| formula | symmetry | theory | remark | result |
|---|---|---|---|---|
| rhombohedral Cs4CdNi3F12 | R-3m | r2SCAN+U and HSE06 | - | ε_∞ 2.40; lattice contribution to the permittivity ε_latt 4.04; refractive index 1.55; birefringence 0.011; below-gap reflectance 0.047; clamped-ion polarisability 25.4 Å³ per formula unit |
| monoclinic BaSrSn2Se4 | P2/m | r2SCAN and r2SCAN+rVV10 | has imaginary modes | ε_∞ 8.42; refractive index 2.90; birefringence 0.254; below-gap reflectance 0.238; clamped-ion polarisability 41.3 Å³ per formula unit; wavenumber of the highest-lying longitudinal polar phonon 183 cm^-1 |
| rhombohedral TlCrS2 | R3m | DFT-HSE06 | - | ε_∞ 9.90; refractive index 3.15; birefringence 0.134; below-gap reflectance 0.268; clamped-ion polarisability 14.8 Å³ per formula unit |
| rhombohedral As2TeSe2 | R-3m | r2SCAN and r2SCAN+rVV10 | has imaginary modes | ε_∞ 39.0; refractive index 6.24; birefringence 2.025; below-gap reflectance 0.524; clamped-ion polarisability 27.3 Å³ per formula unit; wavenumber of the highest-lying longitudinal polar phonon 213 cm^-1 |
| C3H4AgN3 | Pna21 | DFT-HSE06 | - | ε_∞ 3.02; refractive index 1.74; birefringence 0.194; below-gap reflectance 0.072; clamped-ion polarisability 10.3 Å³ per formula unit |
| MgVSi2O6 | C2/c | r2SCAN+U and HSE06 | - | ε_∞ 2.90; lattice contribution to the permittivity ε_latt 3.30; refractive index 1.70; birefringence 0.016; below-gap reflectance 0.068; clamped-ion polarisability 10.3 Å³ per formula unit |
| monoclinic Ba3Ga3N5 | C2/c | DFT-r2SCAN | - | ε_∞ 6.04; lattice contribution to the permittivity ε_latt 18.0; refractive index 2.46; birefringence 0.098; below-gap reflectance 0.178; clamped-ion polarisability 28.7 Å³ per formula unit |
| monoclinic Ca3CoIrO6 | C2/c | r2SCAN+U and HSE06 | - | ε_∞ 4.58; lattice contribution to the permittivity ε_latt 9.72; refractive index 2.14; birefringence 0.311; below-gap reflectance 0.132; clamped-ion polarisability 17.2 Å³ per formula unit |
| cubic TaMnIrAl | F-43m | DFT-r2SCAN | - | ε_∞ 24.0; lattice contribution to the permittivity ε_latt 22.7; refractive index 4.90; birefringence 0.000; below-gap reflectance 0.437; clamped-ion polarisability 11.9 Å³ per formula unit |
| triclinic K2Mo2O7 | P-1 | DFT-r2SCAN | - | ε_∞ 3.14; lattice contribution to the permittivity ε_latt 7.29; refractive index 1.77; birefringence 0.219; below-gap reflectance 0.078; clamped-ion polarisability 17.5 Å³ per formula unit |
| rhombohedral CoW3(PO4)6 | R3 | DFT-HSE06 | - | ε_∞ 3.50; refractive index 1.87; birefringence 0.015; below-gap reflectance 0.092; clamped-ion polarisability 50.5 Å³ per formula unit |
| La5Mo4O16 | P1 | DFT-HSE06 | - | ε_∞ 5.46; refractive index 2.34; birefringence 0.151; below-gap reflectance 0.161; clamped-ion polarisability 47.7 Å³ per formula unit |